Computed values

| Formula | Case | Method | Remark | Result |
|---|---|---|---|---|
| H interstitial close to the Si(001)/Si3N4 interface | 0.2 Å into the Si from interface 2, bonded to 1 N at charge +1, bonded to 1 Si at charge -1, Fermi level at the VBM of Si, against H2 molecules | HSE06 | one site in one model; includes a wider rearrangement of the stack; not checked against measurements | defect formation energy E_f for q = 0 1.92 eV; defect formation energy E_f for q = -1 1.92 eV |
| Cu(100), with half a layer of Cl in fourfold hollows (c(2×2)) | H2 adsorbed, 1.01 nm² cell | r2SCAN+rVV10 | not checked against measurements | molecular adsorption energy, E(surface + molecule) − E(surface) − E(molecule) -0.04 eV |
| gaseous Zr(NMe2) | name: (dimethylamido)zirconium | B2GP-PLYP-D3(BJ)//ωB97X-D3(BJ) | not checked against measurements; spin-contaminated; not a one-electron transition, so may not be a spectrum's first strong band | VDE of the anion 0.43 eV |
| a free-standing (001) film of 6 cation layers cut from θ (C2/m) Al2O3 | indexed on a 11.8 × 2.9 × 5.6 Å cell, in-plane lattice relaxed, with areas as cut, bare | r2SCAN+rVV10 | not checked against measurements; the film left that phase as it relaxed, and what it became depends on the search | cation-plane spacing d(1–2), numbered from the outermost plane, mean of top and bottom 2.850 Å; cation-plane spacing d(2–3), numbered from the outermost plane, mean of top and bottom 2.963 Å; cation-plane spacing d(3–4), numbered from the outermost plane, mean of top and bottom 2.845 Å |